silicon dioxide, primary Si recoil, low-quartz structure, struck atom bound to 4 O, 0 K box of 180 atoms, launched with 46.9 eV of kinetic energy ca. 3° off the [0001] direction and 42° off a direct hit on a bonded atom, O lying 4.3 Å ahead at a lateral offset of 0.9 Å, one simulation by r²SCAN molecular dynamics => number of vacant O sites left 0.00, number of vacant Si sites left 1, number of atoms left out of place (interstitial, shifted or on another element's site) 7, number of atoms that took a like atom's site 0.00, final distance of the struck atom from its site 4.9 Å